compound	symmetry	case	theory	remark	result
BaCa2ZnSe4	Cmcm, #63	Va_Zn^× defect, 32-site supercell, all Δμ = 0 relative to the elemental phases	PET-OMat-S (machine-learned potential)	-	formation energy 2.83 eV
BaHfWN4	P21/m	(100) surface, 10.8 Å film	DFT (PBEsol)	-	theoretical band gap 1.32 eV
Hf4IrRh3As4	P-43m	-	PET-OMat-S+D3(BJ) (machine-learned potential)	-	transverse speed of sound in a polycrystal 2.282 km/s; elastic Debye temperature 289.6 K
(110)-oriented AuAg4 surface	I4/m, #87	film thickness 4.5 Å	WC	doubtful: it includes the strain energy of another functional's geometry	surface energy 1.27 J/m2
NpB2	P6/mmm, #191	H_i^× defect, in the boron-rich limit, using a cell of 24 atoms	DFT-LDA	doubtful: the cells may differ in a second way, such as a distortion that only some of them made, so their differences needn't come from the stated change	formation energy -0.05 eV
Pt6Ga8Ge	R-3, #148	Ni_Pt defect, 1/12 substitution	HISS	-	density of states within about 0.4 eV of the Fermi level 0.181 states/eV per atom
Sr3Sn2GeF18	Immm, #71	-	SevenNet-0 (machine-learned potential)	-	volume 20.6 Å³/atom
(001)-oriented RbSb surface	P212121, #19	film thickness 12.7 Å	r2SCAN meta-GGA	-	mean distance to the nearest neighbour 3.262 Å; distance between the film's outermost nuclei 11.57 Å; shortest distance between two atoms 2.869 Å
Rb2RhCo2S4	Fmmm, #69	-	r2SCAN meta-GGA	-	theoretical band gap 0.66 eV
Mg2HgZn2Te5	Imm2, #44	Zn_Mg^× defect, 30-site supercell, all Δμ = 0 relative to the elemental phases	PET-OMAD-S (machine-learned potential)	-	formation energy 0.88 eV
BiGaSnTe	R3m, #160	-	HSE06+D3(BJ)	doubtful	theoretical band gap 0.28 eV
HfCu4Al	F-43m	Ag substituting for Cu, 1 in 16	SCAN	-	density of states within about 0.4 eV of the Fermi level 0.408 states/eV per atom